Crystal	Symmetry	Case	Theory	d_min(Cl-Mo) [Å]	off-center displacement of Cl [Å]
Mo	Im-3m	Ru-Cl pair (Ru on Mo's site and Cl on Mo's site), 108-site supercell, 3.04 Å apart, on lattice sites 2.73 Å apart, sharing no host neighbours	r²SCAN	2.48	0.29